Calculations on C3H9SBr (P21/m) with r²SCAN+rVV10 shifted to the HSE06 gap yield an onset of direct absorption at 1 per μm of 5.58 eV, a calculated onset above band gap of 0.11 eV, an onset of direct absorption at 10 per μm of 5.78 eV, a direct absorption at 589 nm of 0.00 per μm and an efficiency of an ideal solar cell 0.5 μm thick by direct absorption of 0.0 %. Calculations on LaAgSe2 (R-3m) with r²SCAN+rVV10 shifted to the HSE06 gap yield an onset of direct absorption at 1 per μm of 2.95 eV, a calculated onset above band gap of 0.38 eV, an onset of direct absorption at 10 per μm of 3.09 eV, a direct absorption at 589 nm of 0.00 per μm and an efficiency of an ideal solar cell 0.5 μm thick by direct absorption of 4.8 %. With r²SCAN+rVV10 shifted to the HSE06 gap, we obtain for C13H11CoNO6 (P-1) an onset of direct absorption at 1 per μm of 3.68 eV, a calculated onset above band gap of 0.11 eV, an onset of direct absorption at 10 per μm of 5.22 eV, a direct absorption at 589 nm of 0.00 per μm and an efficiency of an ideal solar cell 0.5 μm thick by direct absorption of 0.6 %. With r²SCAN+U+rVV10 shifted to the HSE06 gap, we obtain for FeClF6 (P21) an onset of direct absorption at 1 per μm of 5.11 eV, a calculated onset above band gap of 0.05 eV, an onset of direct absorption at 10 per μm of 5.79 eV, a direct absorption at 589 nm of 0.00 per μm and an efficiency of an ideal solar cell 0.5 μm thick by direct absorption of 0.0 %. With r²SCAN shifted to the HSE06 gap, we obtain for Ca2GdTaO6 (Pc) an onset of direct absorption at 1 per μm of 6.16 eV, a calculated onset above band gap of 0.14 eV, an onset of direct absorption at 10 per μm of 6.39 eV, a direct absorption at 589 nm of 0.00 per μm and an efficiency of an ideal solar cell 0.5 μm thick by direct absorption of 0.0 %. With r²SCAN+U shifted to the HSE06 gap, we obtain for Cs2Fe(SO4)2·2H2O (P-1) an onset of direct absorption at 1 per μm of 5.69 eV, a calculated onset above band gap of 1.33 eV, an onset of direct absorption at 10 per μm of 6.23 eV, a direct absorption at 589 nm of 0.00 per μm and an efficiency of an ideal solar cell 0.5 μm thick by direct absorption of 0.0 %. With r²SCAN+rVV10 shifted to the HSE06 gap, we obtain for C12H16N6NiO2S2 (P-1) an onset of direct absorption at 1 per μm of 3.33 eV, a calculated onset above band gap of 0.10 eV, an onset of direct absorption at 10 per μm of 4.87 eV, a direct absorption at 589 nm of 0.00 per μm and an efficiency of an ideal solar cell 0.5 μm thick by direct absorption of 1.9 %. With r²SCAN shifted to the HSE06 gap, we obtain for ZnBe3O4 (I-42m) an onset of direct absorption at 1 per μm of 6.39 eV, a calculated onset above band gap of 0.02 eV, an onset of direct absorption at 10 per μm of 7.04 eV, a direct absorption at 589 nm of 0.00 per μm and an efficiency of an ideal solar cell 0.5 μm thick by direct absorption of 0.0 %. Calculations on Li6TeO6 (R-3) with r²SCAN shifted to the HSE06 gap yield an onset of direct absorption at 1 per μm of 5.57 eV, a calculated onset above band gap of 0.53 eV, an onset of direct absorption at 10 per μm of 6.00 eV, a direct absorption at 589 nm of 0.00 per μm and an efficiency of an ideal solar cell 0.5 μm thick by direct absorption of 0.0 %. Calculations on Ca(AsF6)2 (I-42d) with r²SCAN shifted to the HSE06 gap yield an onset of direct absorption at 1 per μm of 8.65 eV, a calculated onset above band gap of 0.42 eV, an onset of direct absorption at 10 per μm of 9.06 eV, a direct absorption at 589 nm of 0.00 per μm and an efficiency of an ideal solar cell 0.5 μm thick by direct absorption of 0.0 %. With r²SCAN+U shifted to the HSE06 gap, we obtain for BaNi3(P2O7)2 (P21/c) an onset of direct absorption at 1 per μm of 5.63 eV, a calculated onset above band gap of 0.25 eV, an onset of direct absorption at 10 per μm of 6.41 eV, a direct absorption at 589 nm of 0.00 per μm and an efficiency of an ideal solar cell 0.5 μm thick by direct absorption of 0.0 %. Calculations on K3ZnMn2F9 (P-3m1) with r²SCAN+U shifted to the HSE06 gap yield an onset of direct absorption at 1 per μm of 5.66 eV, a calculated onset above band gap of 0.73 eV, an onset of direct absorption at 10 per μm of 7.88 eV, a direct absorption at 589 nm of 0.00 per μm and an efficiency of an ideal solar cell 0.5 μm thick by direct absorption of 0.0 %.